First-principles data

| crystal | system | functional | result |
|---|---|---|---|
| reaction intermediate of Co(CH2CHCH2)(CO)3 + AlH(CH3)2 → CoH(CO)3 + Al(CH2CHCH2)(CH3)2 (ligand exchange, gas phase) | singlet, containing both reactant and product bonds, off the reaction pathway | ωB97X-V | Co-C distance (bond that the reaction breaks) 2.05 Å; Co-C Mayer bond order (bond that the reaction breaks) 0.89; Al-H distance (bond that the reaction breaks) 1.86 Å; Al-H Mayer bond order (bond that the reaction breaks) 0.36; Co-H distance (bond that the reaction forms) 1.53 Å; Co-H Mayer bond order (bond that the reaction forms) 0.51 |
| gaseous Co(CO)(NO)(PMe3)⁻ | doublet, anion of: carbonyl(nitrosyl)(trimethylphosphine)cobalt | ωB97X-D3(BJ) | Co-C distance (center to ligand) 1.746 Å; Co-N distance 1.712 Å; Co-P distance 2.120 Å; C-Co-N angle 142 degrees; C-Co-P angle 96 degrees; N-Co-P angle 121 degrees |